[PBEsol with the coupling to phonons] Co1 Nb1 P2 (P6₃/mmc): electronic specific heat coefficient γ = 4.87 mJ/(mol K²)
[PBEsol with the coupling to phonons] antifluorite Ir₂P: electronic specific heat coefficient γ = 2.29 mJ/(mol K²)
[PBEsol with the coupling to phonons] Ag2 Sr1 (Imma): electronic specific heat coefficient γ = 2.93 mJ/(mol K²)
[PBEsol with the coupling to phonons] Cu2 Se3 Tl2 (I4/mmm): electronic specific heat coefficient γ = 16.18 mJ/(mol K²)
[PBEsol with the coupling to phonons] Ag3 Pd1 (I4/mmm): electronic specific heat coefficient γ = 3.24 mJ/(mol K²)
[PBEsol with the coupling to phonons] C1 Nb6 O2 (P-31m): electronic specific heat coefficient γ = 20.82 mJ/(mol K²)
[PBEsol with the coupling to phonons] Ca1 Hg1 Pb1 (P6₃mc): electronic specific heat coefficient γ = 2.44 mJ/(mol K²)
[PBEsol with the coupling to phonons] MgAl3 (Pm-3m): electronic specific heat coefficient γ = 4.81 mJ/(mol K²)